Formula & Space group & Case & Method & Result \\
\hline
Mn3Ag4Te8 & #166 & chromium at the manganese position, substituted fraction x = 1/6 & r2SCAN & density of states within about 0.4 eV of the Fermi level 0.473 states/eV per atom; spin polarisation near the Fermi level 40.30 %; net spin moment of the cell 20.76 μB; largest spin moment on one atom 4.121 μB \\
delafossite AlCuO2 & #166 & scandium at the copper position, substituted fraction x = 1/16 & PBEsol & substitution energy -0.89 eV \\